When Y5BiP4 in R-3m is calculated with r2SCAN meta-GGA, the worst-axis ρ0λ is 607 ×10⁻¹⁶ Ω m².
We ran r2SCAN meta-GGA on Sr2ZnGa in P4/mmm and found that its worst-axis ρ0λ is 18.2 ×10⁻¹⁶ Ω m².